Within rev-vdW-DF2, CH₃O-precovered (8.6 nm⁻²), Al-terminated Al₃Ta(110) with adsorbed AlI₃ (1.4 nm² surface supercell) (remark: this method missed its lab check on clean surfaces; an adsorbed state may be short-lived; the layer has a lower arrangement that the search missed) is found to have an adsorption energy, with more negative values meaning stronger binding of -0.59 eV.
Within PBEsol ΔSCF on r2SCAN+rVV10 geometries, a Cl atom (bonded to 2 Hf of the surface) of reacted Si2Cl6 (split into Cl5FSi2 (with F from the slab, on Hf) and Cl (on Hf)) on non-crystalline HfO₂ carrying 6.7 fluorine atoms per nm² of surface (surface coverage 0.84 nm⁻²) (remark: its lab check passed, but had no case like this; one small patch, and a learned potential made the glass; the surface is metastable, as it has a lower form; other products may be lower) is found to have a binding energy E_b of the chlorine 2p3/2 level with respect to the vacuum level of the surface without adsorbates (calibrated to one measured line) of 204.56 eV.
Within optB88-vdW//rev-vdW-DF2, the reaction (Cp)* → cyclo[CCHCHCHCH]* + H* on Si-terminated NiSi2(111) precovered with 5.2 CH3 per nm² (1.15 nm² cell) (remark: the same calculation in rev-vdW-DF2 missed its lab check on clean surfaces' barriers) is found to have an activation energy from the adsorbed reactant of 1.40 eV, an E_a,rev (from separately adsorbed products) of 1.28 eV and a transition-state destabilisation relative to the clean surface, both energies referenced to the gas (positive = less stable) of 0.54 eV.
Within r2SCAN meta-GGA, Hf replacing Ga near the interface of an amorphous HfO₂ layer on amorphous InGa₃Zn₂O₈ (at a depth of 6.2 Å in amorphous InGa₃Zn₂O₈ from interface 1, 5-fold coordinated by O) (remark: one site in one model; shallow levels aren't counted) is found to have a lowest-formation-energy charge state across the whole amorphous InGa₃Zn₂O₈ band gap of 1 e.
a lone ruthenium atom on iridium (111) carrying 25% of a monolayer of oxygen was studied in RPBE (remark: not checked against measurements; the adatom is metastable, as it's lower once it enters or rearranges the surface; it may sink or react before it hops; the added element's arrangement is assumed), where its ΔE_hop, easy direction equals 1.548 eV.
Within r2SCAN meta-GGA, an O atom (bonded to 4 In at 2.12 to 2.22 Å) in In₂O₃ (amorphous) (defect-free quenched configuration #6) (remark: such values missed their lab check; a learned potential made the glass; the sign means little, as η is near 1) is found to have a nuclear quadrupole coupling constant C_Q of ¹⁷O of -1.08 MHz and a η (EFG) of 0.94.
Within RPBE, F diffusion along the coincidence interface of Rh(111) with N-terminated TiN(111) (matched at 16:13 surface cells, rotated by 13.9°, TiN strained by -0.4% and -0.4%) (remark: the same calculation in r2SCAN missed its lab check; an idealized interface) is found to have a Q ∥ [-101] (incl. any defect formation) of 1.66 eV and a Q ∥ [1-21] (incl. any defect formation) of 1.66 eV.
Within HISS, Pd on Ga's site in β-Ga2O3 (space group C2/m) (on the Ga site with 6 O neighbours at a mean 2.00 Å, net spin 0 μB at charge +1 and 1 μB at charge 0) (remark: from an extrapolated curve; such barriers missed their lab check, and real ones can be far lower) is found to have a height of the crossing point above the initial-state minimum in the configuration coordinate diagram, electron capture at q = +1 of 0.36 eV.
Within r2SCAN+rVV10, the band of the Ge-B stretch of BH2 bonded to two Ge (the lower in wavenumber of 2 such; one mode per cell) at the reacting site after the step BH3(g) → BH2* + H* (at the two atoms of one dimer (bare Ge and bare Ge)) on clean (2 × 1) Ge(001) surface (2.6 nm² supercell) (remark: not checked against measurements; other bonds also changed, which the equation doesn't show; the product may have lower forms) is found to have an infrared intensity per cell for polarization perpendicular to the surface of 0.2 km/mol.
Within r2SCAN meta-GGA, an O atom (bonded to 1 In, 1 Ga and 2 Zn; 2.53 Å from the defect) at interstitial H (charge -1; as H on metal; nearest metals In at 1.8 Å, Zn at 1.9 Å, Ga at 2.7 Å, Zn at 2.8 Å and In at 3.6 Å) in amorphous 2:1:2 indium-gallium-zinc oxide (remark: not checked against measurements; a learned potential made the glass; usually not the lowest form at this charge; includes a lasting rearrangement of the glass; without the cell's charged background, about 0.2 eV higher per unit of positive charge; with the core hole its sign may differ) is found to have an initial-state O 1s core-level shift (CLS) from the mean O binding energy in the defect-free film of 0.38 eV and an O 1s BE shift (initial state only, same atom, defective minus pristine) of 0.00 eV.
A Ga atom (bonded to 4 O; 1.84 Å from the defect) at an O vacancy (charge +2; the missing O was bonded to 1 Ga and 3 Zn; nearest metals Ga at 1.8 Å, Zn at 2.0 Å, Zn at 2.3 Å, Zn at 2.5 Å and Ga at 2.9 Å) in amorphous 1:1:4 indium-gallium-zinc oxide was studied in HSE06 on r2SCAN geometries (remark: such values missed their lab check; a learned potential made the glass), where its ⁷¹Ga QCC (C_Q) equals -23.9 MHz.
Within ωB97M-V/SMD//B3LYP-D4 with 12 explicit outer waters, [Hg(C₂H₈N₂)(OH)]+ in water (T-shaped, singlet, ligand bound by 2 amine N; ligand, in any protonation state: ethylenediamine) is found to have a combined IAO charge of all outer-sphere H2O molecules of 0.01 e.
Within HSE06 hybrid DFT, Cu on Ga's site next to S on As's site in zinc-blende GaAs (space group F-43m) (in its lowest form at each charge) is found to have a lowest principal elastic dipole moment at charge -1 and E_F = E_v (positive sign: defect expands the lattice) of -4.6 eV, an intermediate principal value of the force dipole tensor (elastic dipole, positive for dilation of the crystal) in the -1 charge state, E_F at the valence band top of -4.3 eV and a maximum eigenvalue of the elastic dipole tensor P_ij for q = -1 and E_F = E_VBM (positive = expansive) of -4.3 eV.
Y-doped Σ5 (210)[001] symmetric tilt grain boundary of bcc Mo (one impurity atom per 0.89 nm²) was studied in r2SCAN meta-GGA (remark: only its sign was checked against measurements), where its ΔW_sep per solute atom (Rice-Wang), solute at the most stable site of either fracture surface, negative for embrittlement equals -2.07 eV and its areal change in separation energy caused by the solute, for the most favorable site on either fracture surface equals -0.37 J m-2.
Within r2SCAN+rVV10, the band of the torsion of CH3 bonded to two Ru (one mode per cell) at the reacting site after the step AlMe3 → AlMe2* + Me* on clean Ru(0001) (1.0 nm² supercell) (remark: not checked against measurements; the product may have lower forms) is found to have an infrared intensity per cell for polarization perpendicular to the surface of 0.1 km/mol.
Within HSE06 ΔSCF on r2SCAN+rVV10 geometries, an O atom (bonded to C, and to Zr of the surface) of intact adsorbed butanal on hydroxylated (-111) surface of monoclinic ZrO₂ with 4.5 bridging OH groups per nm² (surface coverage 0.75 nm⁻²) (remark: its lab check passed, but had no case like this; a bond of the surface opens) is found to have a binding energy E_b of the oxygen 1s level with respect to the vacuum level of the surface without adsorbates (calibrated to one measured line) of 535.35 eV and an O 1s BE shift from the substrate signal of 0.72 eV.
Within HSE06 on r2SCAN geometries, an In atom (neighbours O at 2.02, 2.09, 2.12, 2.19 and 2.21 Å; nearest metal In at 3.17 Å; 4.44 Å from the defect) at an O vacancy holding one H (charge 0; as H on metal; the missing O was bonded to 1 In and 2 Zn; nearest metals Zn at 1.6 Å, Zn at 2.0 Å, In at 2.1 Å, Zn at 3.8 Å and In at 4.0 Å) in amorphous InGaZnO4 of low density (5.24 g/cm³) (remark: a learned potential made the glass; it may ionize in a larger cell; this form is never the stable one in HSE06) is found to have a N_s↑ − N_s↓ in the atom's PAW sphere of 0.004 electrons, an atomic p spin population (PAW sphere) of 0.000 electrons and a d-orbital spin population in the atom's PAW sphere of 0.001 electrons.
Within r2SCAN+rVV10, the band of the Si-Si stretch of SiH3 bonded to Si (mixed with the Si-Si stretch of SiH2 bonded to two Si; motion of the slab's own bonds; one mode per cell) at the reacting site after the step Si2H6(g) → Si2H5* + H* (at an adatom and the nearest rest atom (bare Si and bare Si)) on clean Si(111)-2×2 with adatoms (1.5 nm² cell) (remark: not checked against measurements; the product may have lower forms) is found to have an infrared intensity per cell for polarization perpendicular to the surface of 0.7 km/mol.
Vacancy-mediated Cd diffusion in titanium aluminum nitride TiAlN₂ (space group No. 141) (ordered compound, not a random alloy, X_N–V_N pair (X = migrating atom)) was studied in RPBE on r2SCAN geometries (remark: the same calculation in r2SCAN missed its lab check; diffusion in real samples may be far faster), where its E_a for diffusion, equilibrium c_v, vs. N₂ equals 5.11 eV.
An O atom (bonded to 4 Ga at 1.87 to 2.18 Å) in amorphous In-Ga oxide (In:Ga = 1:5) (defect-free, quenched sample 8) was studied in HSE06 on r2SCAN geometries (remark: such values missed their lab check; a learned potential made the glass), where its nuclear quadrupole coupling constant C_Q of ¹⁷O equals -2.68 MHz.
1.4×10²¹ cm⁻³ Mg-doped InAlP₂ (P-4m2 host, In-site dopant fraction 12.5%) (chemically ordered alloy, periodic neutral impurities, r2SCAN lattice of the undoped host, spin-orbit coupling neglected) was studied in LAK on r2SCAN geometries (remark: the same calculation in HSE06 missed its lab check), where its m_opt,c of the pristine host under rigid-band hole doping to the same carrier concentration equals 0.758 mₑ and its conductivity effective mass perpendicular to c for the undoped host with rigid bands at the same hole concentration equals 0.720 mₑ.
Within HSE06 hybrid DFT, a nearest-neighbor B_C–B_C pair in β-carborundum (3C polytype, charge +1, spin 1/2, about Cs symmetry, nucleus: Si with 3 C at 1.86 to 1.90 Å and 1 B at 2.14 Å, 2.14 Å from the atom with the most spin, mean of 2 alike) (remark: probably depends on the cell's size; the isotropic part lacks core polarization) is found to have an eigenvalue of A(²⁹Si) closest to zero of 2.51 MHz, a ²⁹Si hyperfine parameter A_2 (principal values ordered by magnitude) of 3.14 MHz and a largest-magnitude principal component of A(²⁹Si) of -14.3 MHz.
Within RPBE ΔSCF on r2SCAN+rVV10 geometries, a surface Ta atom (bonded to 10 Ta, and to Cl of the adsorbate; 0.1 Å above the adsorbate-free surface's top heavy atom; one of 4 alike) beside reacted SiHCl3 (split into ClSi (on Ta), H (on Ta) and 2 × Cl (on Ta)) on clean Ta(110) (surface coverage 0.81 nm⁻²) (remark: its lab check passed, but had no case like this; other products may be lower) is found to have a Ta 4f7/2 BE (vs. E_F, one-point calibration to experiment) of 22.01 eV and a Ta 4f7/2 BE shift from the substrate signal of 0.45 eV.
Within DD-r2SCAN, a nearest-neighbor C_N–Hᵢ pair in β-trisilicon tetranitride (3-coordinate N site, mean N–Si bond length 1.74 Å, spin-only moments 1 μB (charge -1) and 0 μB (charge -2), charge -2 in a higher-lying local minimum) (remark: one charge is never the lowest (negative U); the pair isn't bound at some charges) is found to have a (-1/-2) defect level above the top of the valence band of 6.09 eV and a (-1/-2) defect level below the bottom of the conduction band of 0.86 eV.